We ran r²SCAN on an O atom (bonded to 1 In, 2 Ga and 1 Zn; 2.61 Å from the defect) at an O vacancy holding one H (charge -1; as H on metal; the missing O was bonded to 3 In and 1 Zn; nearest metals Zn at 1.7 Å, In at 2.0 Å, In at 2.3 Å, In at 2.3 Å and Zn at 3.0 Å) in amorphous InGaZnO4 (remark: such values missed their lab check; a learned potential made the glass; it may ionize in a larger cell; metals trap two of the electrons, and in HSE06 such forms are almost never as stable as charge +1) and found that its quadrupole coupling C_Q of ¹⁷O is 1.00 MHz and its field-gradient asymmetry η is 0.84.